## CH3C(C)O* → CH3CC* + O* step on the Si-terminated RhSi(011) slab (MnP prototype, axes b < a < c)
RPBE//rev-vdW-DF2 results
activation barrier from the adsorbed reactant: 1.46 eV